Calculated properties

compound & symmetry & system & theory & remark & E − E(C2/m order, 67% unlike pairs) [meV per atom] \\
\hline
monoclinic Cu$_{2}$AgFrS$_{2}$ & C2/m, No. 12 & C2/m chemical order, 33% hetero-pairs & mBEEF & doubtful: it includes the strain energy of another functional's geometry & 6.679 \\